{"formula": "Sc8Ni6InSn", "sg": "P2/m, No. 10", "xc": "OFR2", "remark": "doubtful: it includes the strain energy of another functional's geometry", "energy of mixing from Sc4Ni3In and Sc4Ni3Sn in the R-3m structure [meV/atom]": -0.935}